First-principles data

[r2SCAN] non-crystalline In–Ga–Zn oxide with [In]:[Ga]:[Zn] = 1:1:4, Zn atom (bonded to 4 O; 3.97 Å from the defect) at an O vacancy holding two H (charge 0; as two H on metals; the missing O was bonded to 4 Zn; nearest metals Zn at 1.9 Å, Zn at 2.0 Å, Zn at 2.1 Å, Zn at 2.1 Å and Zn at 3.7 Å) (remark: not checked against measurements; a learned potential made the glass; includes a lasting rearrangement of the glass; with the core hole its sign may differ): Zn 1s binding energy shift without final-state effects, relative to the Zn average in the defect-free film = -0.11 eV, change in the atom's initial-state Zn 1s binding energy on introducing the defect = 0.13 eV
[r2SCAN] non-crystalline In–Ga–Zn oxide with [In]:[Ga]:[Zn] = 2:1:3, Zn atom (neighbours O at 1.98, 2.01, 2.03 and 2.03 Å; nearest metal Zn at 2.90 Å; 1.84 Å from the defect) at an O vacancy (charge +2; the missing O was bonded to 1 In, 1 Ga and 2 Zn; nearest metals Zn at 1.8 Å, In at 2.1 Å, Zn at 2.5 Å, Ga at 2.7 Å and Zn at 3.1 Å) (remark: not checked against measurements; a learned potential made the glass; includes a lasting rearrangement of the glass; without the cell's charged background, about 0.2 eV higher per unit of positive charge; with the core hole its sign may differ): Zn 1s binding energy shift without final-state effects, relative to the Zn average in the defect-free film = 1.01 eV, change in the atom's initial-state Zn 1s binding energy on introducing the defect = 0.74 eV
[r2SCAN] a-InGaZnO₄ (cooling rate 3 K/ps), Zn atom (bonded to 5 O; to 6 O without the defect; 2.48 Å from the defect) at interstitial H (charge -1; as H on metal; nearest metals In at 1.9 Å, Zn at 1.9 Å, Zn at 2.5 Å, In at 3.2 Å and In at 3.3 Å) (remark: not checked against measurements; a learned potential made the glass; usually not the lowest form at this charge; includes a lasting rearrangement of the glass; without the cell's charged background, about 0.2 eV higher per unit of positive charge; with the core hole its sign may differ): Zn 1s binding energy shift without final-state effects, relative to the Zn average in the defect-free film = 0.38 eV, change in the atom's initial-state Zn 1s binding energy on introducing the defect = 0.52 eV
[r2SCAN] amorphous ternary oxide containing gallium and zinc in a mole ratio of 1 to 2, Zn atom (bonded to 4 O; 2.79 Å from the defect) at interstitial H (charge -1; as H on metal; nearest metals Zn at 1.6 Å, Zn at 1.6 Å, Zn at 2.6 Å, Zn at 2.8 Å and Zn at 3.5 Å) (remark: not checked against measurements; a learned potential made the glass; usually not the lowest form at this charge; includes a lasting rearrangement of the glass; without the cell's charged background, about 0.2 eV higher per unit of positive charge; with the core hole its sign may differ): Zn 1s binding energy shift without final-state effects, relative to the Zn average in the defect-free film = -0.07 eV, change in the atom's initial-state Zn 1s binding energy on introducing the defect = -0.04 eV
[r2SCAN] amorphous ternary oxide containing gallium and zinc in a mole ratio of 5 to 1, Zn atom (bonded to 4 O; 3.23 Å from the defect) at interstitial H (charge -1; as H on metal; nearest metals Zn at 1.7 Å, Ga at 1.7 Å, Zn at 3.1 Å, Ga at 3.2 Å and Zn at 3.2 Å) (remark: not checked against measurements; a learned potential made the glass; usually not the lowest form at this charge; includes a lasting rearrangement of the glass; without the cell's charged background, about 0.2 eV higher per unit of positive charge; with the core hole its sign may differ): Zn 1s binding energy shift without final-state effects, relative to the Zn average in the defect-free film = -0.56 eV, change in the atom's initial-state Zn 1s binding energy on introducing the defect = -0.07 eV
[r2SCAN] amorphous ternary oxide containing gallium and zinc in a mole ratio of 1 to 5, Zn atom (bonded to 3 O; to 4 O without the defect; 2.76 Å from the defect) at an O vacancy holding two H (charge +2; as one H on metal and a hydroxyl; the missing O was bonded to 4 Zn; nearest metals Zn at 2.1 Å, Zn at 2.2 Å, Zn at 2.3 Å, Zn at 2.8 Å and Zn at 3.7 Å) (remark: not checked against measurements; a learned potential made the glass; without the cell's charged background, about 0.2 eV higher per unit of positive charge; with the core hole its sign may differ): Zn 1s binding energy shift without final-state effects, relative to the Zn average in the defect-free film = 0.87 eV, change in the atom's initial-state Zn 1s binding energy on introducing the defect = 0.64 eV
[r2SCAN] non-crystalline In–Ga–Zn oxide with [In]:[Ga]:[Zn] = 5:1:3, Zn atom (bonded to 4 O; to 5 O without the defect; 2.62 Å from the defect) at an O vacancy holding two H (charge +2; as one H on metal and a hydroxyl; the missing O was bonded to 3 In and 1 Zn; nearest metals In at 2.0 Å, In at 2.5 Å, In at 2.6 Å, Zn at 2.6 Å and In at 3.6 Å) (remark: not checked against measurements; a learned potential made the glass; without the cell's charged background, about 0.2 eV higher per unit of positive charge; with the core hole its sign may differ): Zn 1s binding energy shift without final-state effects, relative to the Zn average in the defect-free film = 0.50 eV, change in the atom's initial-state Zn 1s binding energy on introducing the defect = 0.71 eV
[r2SCAN] amorphous In-Ga-Zn oxide (In:Ga:Zn = 1:1:2), Zn atom (bonded to 4 O; 3.37 Å from the defect) at an O vacancy holding two H (charge +2; as one H on metal and a hydroxyl; the missing O was bonded to 2 In and 2 Zn; nearest metals Zn at 1.8 Å, In at 2.1 Å, In at 2.4 Å, Zn at 3.0 Å and Ga at 3.4 Å) (remark: not checked against measurements; a learned potential made the glass; without the cell's charged background, about 0.2 eV higher per unit of positive charge; with the core hole its sign may differ): Zn 1s binding energy shift without final-state effects, relative to the Zn average in the defect-free film = -0.33 eV, change in the atom's initial-state Zn 1s binding energy on introducing the defect = 0.01 eV
[r2SCAN] amorphous In-Ga-Zn oxide (In:Ga:Zn = 2:1:1), Zn atom (neighbours O at 1.87, 1.93 and 1.96 Å; nearest metal Zn at 3.13 Å; 2.93 Å from the defect) at interstitial H (charge +1; as a hydroxyl; nearest metals Zn at 2.3 Å, Ga at 2.4 Å, Zn at 2.9 Å, Zn at 3.0 Å and In at 3.0 Å) (remark: not checked against measurements; a learned potential made the glass; the structure isn't a minimum in HSE06; without the cell's charged background, about 0.2 eV higher per unit of positive charge; with the core hole its sign may differ): Zn 1s binding energy shift without final-state effects, relative to the Zn average in the defect-free film = 0.62 eV, change in the atom's initial-state Zn 1s binding energy on introducing the defect = 0.56 eV
[r2SCAN] amorphous In-Ga-Zn oxide (In:Ga:Zn = 1:4:1), Zn atom (bonded to 4 O; 2.73 Å from the defect) at an O vacancy holding one H (charge +1; as H on metal; the missing O was bonded to 3 Ga; nearest metals Ga at 1.8 Å, Ga at 2.3 Å, Ga at 2.8 Å, Ga at 3.0 Å and Ga at 3.1 Å) (remark: not checked against measurements; a learned potential made the glass; without the cell's charged background, about 0.2 eV higher per unit of positive charge; with the core hole its sign may differ): Zn 1s binding energy shift without final-state effects, relative to the Zn average in the defect-free film = 0.29 eV, change in the atom's initial-state Zn 1s binding energy on introducing the defect = 0.07 eV
[r2SCAN] non-crystalline In–Ga–Zn oxide with [In]:[Ga]:[Zn] = 1:3:6, Zn atom (bonded to 4 O; 3.45 Å from the defect) at an O vacancy holding one H (charge -1; as H on metal; the missing O was bonded to 2 In, 1 Ga and 1 Zn; nearest metals In at 2.0 Å, Zn at 2.0 Å, Ga at 2.5 Å, In at 2.6 Å and Zn at 3.1 Å) (remark: not checked against measurements; a learned potential made the glass; the structure isn't a minimum in HSE06; metals trap two of the electrons, and in HSE06 such forms are almost never as stable as charge +1; includes a lasting rearrangement of the glass; without the cell's charged background, about 0.2 eV higher per unit of positive charge; with the core hole its sign may differ): Zn 1s binding energy shift without final-state effects, relative to the Zn average in the defect-free film = 0.42 eV, change in the atom's initial-state Zn 1s binding energy on introducing the defect = 0.19 eV
[r2SCAN] amorphous In-Zn oxide (In:Zn = 1:5), Zn atom (bonded to 4 O; 3.94 Å from the defect) at an O vacancy holding one H (charge +1; as H on metal; the missing O was bonded to 3 In; nearest metals In at 2.1 Å, In at 2.2 Å, In at 2.9 Å, In at 3.5 Å and Zn at 3.6 Å) (remark: not checked against measurements; a learned potential made the glass; without the cell's charged background, about 0.2 eV higher per unit of positive charge; with the core hole its sign may differ): Zn 1s binding energy shift without final-state effects, relative to the Zn average in the defect-free film = -0.30 eV, change in the atom's initial-state Zn 1s binding energy on introducing the defect = 0.02 eV
[r2SCAN] amorphous In-Ga-Zn oxide (In:Ga:Zn = 1:3:2), Zn atom (bonded to 4 O; 3.89 Å from the defect) at an O vacancy (charge 0; the missing O was bonded to 2 Ga and 1 Zn; nearest metals Ga at 1.6 Å, Ga at 1.7 Å, Zn at 1.8 Å, Ga at 3.7 Å and Zn at 3.9 Å) (remark: not checked against measurements; a learned potential made the glass; with the core hole its sign may differ): Zn 1s binding energy shift without final-state effects, relative to the Zn average in the defect-free film = -0.07 eV, change in the atom's initial-state Zn 1s binding energy on introducing the defect = -0.03 eV
[r2SCAN] amorphous ternary oxide containing gallium and zinc in a mole ratio of 2 to 1, Zn atom (bonded to 5 O; 3.75 Å from the defect) at an O vacancy (charge 0; the missing O was bonded to 3 Ga; nearest metals Ga at 1.6 Å, Ga at 1.7 Å, Ga at 2.4 Å, Ga at 2.8 Å and Zn at 3.1 Å) (remark: not checked against measurements; a learned potential made the glass; includes a lasting rearrangement of the glass; with the core hole its sign may differ): Zn 1s binding energy shift without final-state effects, relative to the Zn average in the defect-free film = -0.20 eV, change in the atom's initial-state Zn 1s binding energy on introducing the defect = -0.02 eV
[r2SCAN] amorphous In-Zn oxide (In:Zn = 1:3), Zn atom (bonded to 4 O and 1 H; to 4 O without the defect; 1.83 Å from the defect) at interstitial H (charge -1; as H on metal; nearest metals Zn at 1.7 Å, Zn at 1.8 Å, Zn at 2.5 Å, Zn at 2.6 Å and Zn at 3.0 Å) (remark: not checked against measurements; a learned potential made the glass; usually not the lowest form at this charge; includes a lasting rearrangement of the glass; without the cell's charged background, about 0.2 eV higher per unit of positive charge; with the core hole its sign may differ): Zn 1s binding energy shift without final-state effects, relative to the Zn average in the defect-free film = -0.13 eV, change in the atom's initial-state Zn 1s binding energy on introducing the defect = 0.12 eV
[r2SCAN] non-crystalline In–Ga–Zn oxide with [In]:[Ga]:[Zn] = 2:1:2, Zn atom (bonded to 4 O; 3.46 Å from the defect) at interstitial H (charge -1; as H on metal; nearest metals Zn at 1.6 Å, In at 2.0 Å, Zn at 2.8 Å, Zn at 3.5 Å and Zn at 3.6 Å) (remark: not checked against measurements; a learned potential made the glass; usually not the lowest form at this charge; without the cell's charged background, about 0.2 eV higher per unit of positive charge; with the core hole its sign may differ): Zn 1s binding energy shift without final-state effects, relative to the Zn average in the defect-free film = -0.21 eV, change in the atom's initial-state Zn 1s binding energy on introducing the defect = -0.06 eV
[r2SCAN] non-crystalline In–Ga–Zn oxide with [In]:[Ga]:[Zn] = 5:1:6, Zn atom (bonded to 4 O; to 5 O without the defect; 3.86 Å from the defect) at interstitial H (charge -1; as H on metal; nearest metals Zn at 1.7 Å, Zn at 1.7 Å, Zn at 1.8 Å, In at 2.9 Å and Zn at 3.3 Å) (remark: not checked against measurements; a learned potential made the glass; usually not the lowest form at this charge; includes a lasting rearrangement of the glass; without the cell's charged background, about 0.2 eV higher per unit of positive charge; with the core hole its sign may differ): Zn 1s binding energy shift without final-state effects, relative to the Zn average in the defect-free film = 0.13 eV, change in the atom's initial-state Zn 1s binding energy on introducing the defect = -0.09 eV
[r2SCAN] amorphous ternary oxide containing indium and zinc in a mole ratio of 1 to 1, Zn atom (bonded to 5 O; to 4 O without the defect; 3.95 Å from the defect) at interstitial H (charge -1; as a hydroxyl; nearest metals In at 2.6 Å, In at 2.6 Å, Zn at 2.7 Å, In at 2.7 Å and In at 2.9 Å) (remark: not checked against measurements; a learned potential made the glass; it may ionize in a larger cell; metals trap two of the electrons, and in HSE06 such forms are almost never as stable as charge +1; without the cell's charged background, about 0.2 eV higher per unit of positive charge; with the core hole its sign may differ): Zn 1s binding energy shift without final-state effects, relative to the Zn average in the defect-free film = 0.08 eV, change in the atom's initial-state Zn 1s binding energy on introducing the defect = -0.11 eV
[r2SCAN] non-crystalline In–Ga–Zn oxide with [In]:[Ga]:[Zn] = 2:2:1, Zn atom (bonded to 4 O; 3.26 Å from the defect) at interstitial H (charge -1; as a hydroxyl; nearest metals Zn at 2.4 Å, In at 2.7 Å, In at 2.8 Å, Ga at 2.9 Å and In at 3.1 Å) (remark: not checked against measurements; a learned potential made the glass; metals trap two of the electrons, and in HSE06 such forms are almost never as stable as charge +1; without the cell's charged background, about 0.2 eV higher per unit of positive charge; with the core hole its sign may differ): Zn 1s binding energy shift without final-state effects, relative to the Zn average in the defect-free film = 0.32 eV, change in the atom's initial-state Zn 1s binding energy on introducing the defect = 0.07 eV
[r2SCAN] amorphous ternary oxide containing indium and zinc in a mole ratio of 1 to 2, Zn atom (bonded to 4 O; 2.52 Å from the defect) at interstitial H (charge -1; as a hydroxyl; nearest metals Zn at 2.5 Å, Zn at 2.5 Å, Zn at 2.7 Å, In at 2.9 Å and Zn at 3.1 Å) (remark: not checked against measurements; a learned potential made the glass; it may ionize in a larger cell; metals trap two of the electrons, and in HSE06 such forms are almost never as stable as charge +1; includes a lasting rearrangement of the glass; without the cell's charged background, about 0.2 eV higher per unit of positive charge; with the core hole its sign may differ): Zn 1s binding energy shift without final-state effects, relative to the Zn average in the defect-free film = -0.10 eV, change in the atom's initial-state Zn 1s binding energy on introducing the defect = -0.03 eV
[r2SCAN] non-crystalline In–Ga–Zn oxide with [In]:[Ga]:[Zn] = 3:1:2, Zn atom (bonded to 4 O; 2.82 Å from the defect) at interstitial H (charge -1; as H on metal; nearest metals In at 1.8 Å, Zn at 1.8 Å, In at 2.8 Å, Zn at 2.8 Å and Zn at 3.0 Å) (remark: not checked against measurements; a learned potential made the glass; usually not the lowest form at this charge; includes a lasting rearrangement of the glass; without the cell's charged background, about 0.2 eV higher per unit of positive charge; with the core hole its sign may differ): Zn 1s binding energy shift without final-state effects, relative to the Zn average in the defect-free film = 0.14 eV, change in the atom's initial-state Zn 1s binding energy on introducing the defect = 0.18 eV